When a neutral Va_F center (site 4 of 4) in CsAs4F13 (space group #82) (36-atom cell) is calculated with r²SCAN+D3(BJ), the net spin magnetization integrated over the cell is 1 μ_B and the maximum spin magnetic moment on a single atom is 0.137 μ_B.
When a (100)-oriented Sr2HfTiO6 surface (space group #87) (5.5 Å film) is calculated with LDA, the γ_surf is 1.3 J m-2.
When a neutral Se vacancy (next to 3 W) in WTiSe4 (space group P-6m2) (24-atom cell) is calculated with PBEsol, the density of states N(E) averaged over approximately EF ± 0.4 eV is 0.412 states/eV per atom.
When a (110)-oriented LiMg2Ag surface (space group #225) (11.8 Å film) is calculated with SevenNet-l3i5 (machine-learned potential), the γ_surf is 0.5 J m-2.
We ran PBE on a (100)-oriented ordered Zr0.5Ti0.5O2 surface (space group #51) (5.8 Å film) and found that its E_vac − E_VBM is 6.4 eV.
We ran PBE on GaAl3PSbAs2 (space group #38) and found that its formation enthalpy is -0.4 eV atom⁻¹.
When a (100)-oriented B27 TiSi surface (13.1 Å film) is calculated with PBE, the average distance from each atom to its closest neighbor is 2.469 angstrom, the film thickness (nucleus to nucleus) is 11.41 angstrom and the shortest nearest-neighbor distance is 2.382 angstrom.
When a (110)-oriented NbRuCoAl surface (space group #99) (4.3 Å film) is calculated with PBEsol, the average distance from each atom to its closest neighbor is 2.456 angstrom, the film thickness (nucleus to nucleus) is 2.364 angstrom and the shortest nearest-neighbor distance is 2.421 angstrom.
When the (010) surface of MoPt2-type VPt2 (space group Immm) (5.7 Å film) is calculated with LDA, the workfunction is 5.0 eV.
When the (110) surface of CuNi (space group P4/mmm) (3.5 Å film) is calculated with PBEsol, the density of states N(E) averaged over approximately EF ± 0.2 eV is 1.264 states/eV per atom, the DOS spin polarization near EF is -72.10 % and the maximum spin magnetic moment on a single atom is 0.791 μ_B.
When a neutral Va_P center in wurtzite AlP (space group #186) (36-atom cell) is calculated with LDA (remark: doubtful), the net spin magnetization integrated over the cell is 0.201 μ_B and the maximum spin magnetic moment on a single atom is 0.043 μ_B.
When a Zr_Ti center (site 2 of 3) in TaTi3Si4 (space group #47) (1 in 12) is calculated with r²SCAN, the density of states N(E) averaged over approximately EF ± 0.4 eV is 0.542 states/eV per atom.